| Compound | Symmetry | Method | Inverse screening length μ [Å⁻¹] |
|---|---|---|---|
| Ag2BeSnS4 | I-4, No. 82 | a fit to the RPA's screening (on r²SCAN's bands) | 1.27 |
| Cu2BeSnSe4 | I-4 | a fit to the RPA's screening (on r²SCAN's bands) | 1.21 |